Crystal; Case; Theory; Remark; Result
amorphous SiO2 with 4.1 Si-CH3 per nm²; Cl atom (bonded to Si of the surface) of reacted ZrCl4 (split into Cl3Zr (on O) and Cl (on Si)), coverage 0.69 per nm²; PBEsol ΔSCF on r2SCAN+rVV10 geometries; "its lab check passed, but had no case like this; one small patch, and a learned potential made the glass; other products may be lower"; E_B(Cl 2p3/2) (adsorbate-free surface E_vac = 0, calibrated to one experimental line) 204.65 eV
(0001) face of SiC (4H polytype) in which every outermost silicon atom carries one hydrogen atom; "Cl atom (in Cl3Hf; bonded to Hf; Cl-Hf 2.33 Å) of the adsorbed product of the step Si-H* + HfCl4 → Si-HfCl3* + HCl, coverage = 1.02/nm2"; PBEsol ΔSCF on r2SCAN+rVV10 geometries; "its lab check passed, but had no case like this; the product may have lower forms"; E_B(Cl 2p3/2) (adsorbate-free surface E_vac = 0, calibrated to one experimental line) 204.11 eV
bare Si(100) in the p(2×2) buckled-dimer reconstruction; "Cl atom (bonded to Ga, and to Si of the surface; one of 2 alike) of intact adsorbed GaCl3, coverage = 0.85/nm2"; HSE06 ΔSCF on r2SCAN+rVV10 geometries; "its lab check passed, but had no case like this; partly dissociated, with a bond stretched by over 18%; at best metastable, as a reacted form is lower"; E_B(Cl 2p3/2) (adsorbate-free surface E_vac = 0, calibrated to one experimental line) 204.23 eV
clean amorphous InGaZnO4 surface; "Cl atom (in ClH2Si; bonded to Si, and to Zn of the surface) of reacted SiH2Cl2 (split into ClH2Si (on O and Zn) and Cl (on Ga)), coverage = 0.86/nm2"; r2SCAN ΔSCF on r2SCAN+rVV10 geometries; "its lab check passed, but had no case like this; one small patch, and a learned potential made the glass; other products may be lower"; E_B(Cl 2p3/2) (adsorbate-free surface E_vac = 0, calibrated to one experimental line) 206.15 eV
bare Ir(111); "Cl atom (in Cl2Ti; bonded to Ti) of the adsorbed product of the step TiCl3* → TiCl2* + Cl* (earlier: TiCl4 dissociates at its bond to Cl), coverage 0.98 per nm²"; PBEsol ΔSCF on r2SCAN+rVV10 geometries; "its lab check passed, but had no case like this; the product may have lower forms"; BE(Cl 2p3/2) relative to the Fermi edge with single-line experimental calibration 198.05 eV
bare AlN(10-10); Cl atom (bonded to Al) of intact adsorbed AlCl3, coverage 1.08 per nm²; r2SCAN ΔSCF on r2SCAN+rVV10 geometries; "its lab check passed, but had no case like this; at best metastable, as a reacted form is lower"; E_B(Cl 2p3/2) (adsorbate-free surface E_vac = 0, calibrated to one experimental line) 204.66 eV
bare CoSi2(111), ending in a Si-Co-Si trilayer; Cl atom (bonded to Si and Co of the surface) of reacted MoCl5 (split into Cl3Mo (on Co and Si), Cl (on Co and Si) and Cl (on Si)), coverage 0.91 per nm²; r2SCAN ΔSCF on r2SCAN+rVV10 geometries; "its lab check passed, but had no case like this; other products may be lower"; BE(Cl 2p3/2) relative to the Fermi edge with single-line experimental calibration 198.77 eV
TiN(111), with a full layer of O in the places of the next N, and H on one O in three; "Cl atom (bonded to Mo, and to Ti of the surface; Cl-Mo 2.37 Å, Cl-surface Ti 2.55 Å) of intact adsorbed MoOCl4, coverage 1.08 per nm²"; r2SCAN ΔSCF on r2SCAN+rVV10 geometries; "its lab check passed, but had no case like this; an idealized termination; a bond of the surface opens"; BE(Cl 2p3/2) relative to the Fermi edge with single-line experimental calibration 198.94 eV